DFT results

ordered In₀.₂₅Al₀.₇₅As₀.₁₂₅P₀.₁₂₅Sb₀.₇₅ (space group Cm, no. 8) by r²SCAN → calculated smallest direct gap 0.512 eV
ordered Mg₁.₅Zn₀.₅InPN₄ (space group P1, no. 1), in the Mg₃ZnGa₂P₂N₈ lattice by TASK → calculated smallest direct gap 3.487 eV